Calculations on a Ga atom (neighbours O at 1.78, 1.89, 2.00 and 2.02 Å; nearest metal Ga at 2.83 Å; 1.67 Å from the defect) at an O vacancy (charge +1; the missing O was bonded to 1 In and 2 Ga; nearest metals Ga at 1.5 Å, Ga at 1.7 Å, In at 2.4 Å, In at 3.4 Å and In at 3.7 Å) in InGaZnO4 quenched into the amorphous state at 270 K ps⁻¹ with r²SCAN (remark: a learned potential made the glass; this form is never the stable one in HSE06) yield a spin-up minus spin-down s-electron count in the atomic PAW sphere of 0.038 electrons, a p-projected spin density integrated over the atomic PAW sphere of 0.051 electrons and a d-projected spin population within the atomic PAW sphere of 0.014 electrons.
With HSE06 on r2SCAN geometries, we obtain for an In atom (neighbours O at 2.06, 2.12, 2.16, 2.18 and 2.29 Å; nearest metal In at 3.07 Å; 2.04 Å from the defect) with the most spin in its sphere at an O vacancy (charge +1; the missing O was bonded to 3 In and 1 Zn; nearest metals In at 2.0 Å, Zn at 2.1 Å, In at 2.3 Å, In at 2.3 Å and In at 3.7 Å) in amorphous oxide with a metal composition of In:Ga:Zn = 2:1:1 (remark: a learned potential made the glass; it may ionize in a larger cell; this form is never the stable one in HSE06) a spin-up minus spin-down s-electron count in the atomic PAW sphere of 0.052 electrons, a p-projected spin density integrated over the atomic PAW sphere of 0.032 electrons and a d-projected spin population within the atomic PAW sphere of 0.008 electrons.
With LAK on r2SCAN geometries, we obtain for an O atom (neighbours Zn at 2.02 Å (which has 4 O), In at 2.10 Å (5 O), In at 2.32 Å (6 O), In at 2.57 Å (7 O); 2.91 Å from the defect) at an O vacancy (charge +1; the missing O was bonded to 2 In and 1 Ga; nearest metals Ga at 1.9 Å, In at 2.2 Å, In at 2.6 Å, In at 3.5 Å and In at 3.7 Å) in amorphous In-Ga-Zn oxide (In:Ga:Zn = 3:1:1) (remark: a learned potential made the glass; it may ionize in a larger cell; this form is never the stable one in HSE06) a spin-up minus spin-down s-electron count in the atomic PAW sphere of 0.007 electrons and a p-projected spin density integrated over the atomic PAW sphere of 0.039 electrons.
With HSE06 on r2SCAN geometries, we obtain for an O atom (neighbours Zn at 1.94 Å (which has 4 O), Zn at 1.98 Å (4 O), Zn at 2.08 Å (4 O), In at 2.13 Å (3 O); 4.25 Å from the defect) at an O vacancy holding one H (charge 0; as H on metal; the missing O was bonded to 2 In and 2 Zn; nearest metals Zn at 2.0 Å, In at 2.1 Å, In at 2.4 Å, Zn at 3.0 Å and Zn at 3.1 Å) in In-Zn-O in the amorphous phase (In:Zn at. ratio 1:3) (remark: a learned potential made the glass; this form is never the stable one in HSE06) a spin-up minus spin-down s-electron count in the atomic PAW sphere of 0.005 electrons and a p-projected spin density integrated over the atomic PAW sphere of 0.061 electrons.